Computed values

formula, symmetry, theory, remark, result
AsCoNb, "Pnma, No. 62", r2SCAN meta-GGA, -, current spin polarization along the optimal direction 0.00 %; max. AM spin splitting 0.00 eV; mean altermagnetic spin-splitting energy ⟨ΔE⟩ 0.000 eV; energy of the lowest non-altermagnetic order relative to the lowest altermagnetic order -25.9 meV per magnetic atom
CoO, P42/mnm, r2SCAN+U, not an altermagnet, current spin polarization along the optimal direction 0.00 %; max. AM spin splitting 0.00 eV; mean altermagnetic spin-splitting energy ⟨ΔE⟩ 0.000 eV
hexagonal tungsten bronze iron(III) fluoride, -, r2SCAN+U, -, current spin polarization along the optimal direction 0.00 %; max. AM spin splitting 0.00 eV; mean altermagnetic spin-splitting energy ⟨ΔE⟩ 0.000 eV; energy of the lowest non-altermagnetic order relative to the lowest altermagnetic order -0.1 meV per magnetic atom
Cu3ZnBeO5, Cm, r2SCAN+U, not an altermagnet, current spin polarization along the optimal direction 0.00 %; max. AM spin splitting 0.00 eV; mean altermagnetic spin-splitting energy ⟨ΔE⟩ 0.000 eV
AlCoMn2, "P42/mnm, No. 136", r2SCAN meta-GGA, -, current spin polarization along the optimal direction 51 %; max. AM spin splitting 0.57 eV; mean altermagnetic spin-splitting energy ⟨ΔE⟩ 0.068 eV; energy of the lowest non-altermagnetic order relative to the lowest altermagnetic order 55.2 meV per magnetic atom
FeMnN, "Pmn21, No. 31", r2SCAN meta-GGA, not an altermagnet, current spin polarization along the optimal direction 0.00 %; max. AM spin splitting 0.00 eV; mean altermagnetic spin-splitting energy ⟨ΔE⟩ 0.000 eV
MnVO4, Imma, r2SCAN+U, not an altermagnet, current spin polarization along the optimal direction 0.00 %; max. AM spin splitting 0.00 eV; mean altermagnetic spin-splitting energy ⟨ΔE⟩ 0.000 eV
V4O5, I4/m, r2SCAN+U, -, current spin polarization along the optimal direction 0.00 %; max. AM spin splitting 0.00 eV; mean altermagnetic spin-splitting energy ⟨ΔE⟩ 0.000 eV; energy of the lowest non-altermagnetic order relative to the lowest altermagnetic order -25.5 meV per magnetic atom